First-principles data

crystal, case, theory, remark, result
amorphous In-Ga oxide (In:Ga = 3:1), "O atom (bonded to 1 In and 2 Ga; 3.50 Å from the defect) at interstitial H (charge -1; as a hydroxyl; nearest metals In at 2.4 Å, In at 2.5 Å, In at 2.6 Å, Ga at 2.9 Å and In at 2.9 Å)", HSE06 on r2SCAN geometries, "such values missed their lab check; a learned potential made the glass; it may ionize in a larger cell; metals trap two of the electrons, and in HSE06 such forms are almost never as stable as charge +1", nuclear quadrupole coupling constant C_Q of ¹⁷O 5.36 MHz
amorphous Si3N4 with 4.3×10¹⁴ cm⁻² NH2 and 4.3×10¹⁴ cm⁻² NH, "reaction N-H* + IMe → N* and (IMe·H)* (IMe = 1,3-dimethylimidazol-2-ylidene), 1.16 nm² supercell, gas pressure 10 Pa", transition-state theory on rev-vdW-DF2//r2SCAN+rVV10, this method missed its lab check on sticking probabilities; its edge-sharing tetrahedra may be unusually reactive; one patch of a glass that a learned potential made; the slab has a lower form, "E_a(from adsorbed state, 250 °C) in the Arrhenius rate law 0.33 eV; log10 k_fwd (k_fwd in s⁻¹, adsorbed reactant) at 250 °C 8.1; log10 of the backward rate constant (s⁻¹) at 250 °C 12.9; log10 of the site-normalised forward rate (s⁻¹) at 250 °C, reverse step neglected 3.5"
AlHI2 adsorbed on Al-terminated γ-TiAl(110), -, RPBE//rev-vdW-DF2, the same calculation in rev-vdW-DF2 missed its lab check, "binding energy to the surface (negative if bound) -1.54 eV; formation energy with Al(s), HI(g) and H2(g) as reference states -2.99 eV"
polar orthorhombic (Pca21) ZrO2 with Ge on 6.25% of the cation sites, "clamped to the polar phase's (111) plane at 0% biaxial strain, in its own lowest orientation, one quasi-random Zr30Ge2O64 cell", HSE06 on r2SCAN+rVV10 geometries, not checked against measurements, "highest occupied level relative to that of the polar Pca2_1 film, aligned at the anions 0.00 eV; anion-aligned conduction band edge, with the polar Pca21 film's conduction band edge as zero 0.00 eV"
cyclo-BBB adsorption structure on Mo(321), -, rev-vdW-DF2, -, net atoms-in-molecules (AIM) charge of the adsorbate -1.47 e; work function change upon adsorption at one adsorbate per 1.11 nm² 0.26 eV; highest-frequency harmonic mode of the adsorbate 995 cm-1
an adlayer of CN on Si-terminated hexagonal MoSi2(10-11), 1.07 nm² cell, rev-vdW-DF2, the surface itself rearranges, work function at a coverage of 7.5 per nm² 6.65 eV; average net Bader charge on each adsorbate at 7.5 nm^-2 -1.63 e; work function at a coverage of 8.4 per nm² 7.27 eV; average net Bader charge on each adsorbate at 8.4 nm^-2 -1.53 e
gas-phase reaction SiEtF3 → SiHF3 + C2H4, -, ωB97M-V//PBE0-D3(BJ), not checked against measurements, "enthalpy of activation at 298 K (one step) 355.7 kJ mol⁻¹; ΔG‡ (298 K, 1 bar), one step 359 kJ mol⁻¹; ΔG‡ (500 K, 1 bar), one step 362 kJ mol⁻¹; ΔG‡ (700 K, 1 bar), one step 364 kJ mol⁻¹"
the reaction CH2NH2* → CH2* + NH2* on Co/Si-terminated CoSi(100), -, harmonic transition-state theory on optB88-vdW//rev-vdW-DF2, the same calculation in rev-vdW-DF2 missed its lab check on barriers, "log10 k_fwd (s⁻¹) at 200 °C 4.5; log10 k_fwd (s⁻¹) at 300 °C 6.2; log10 k_fwd (s⁻¹) at 400 °C 7.4; 300 °C reverse rate constant per site at unit coverages, log10(k/s⁻¹) 2.3"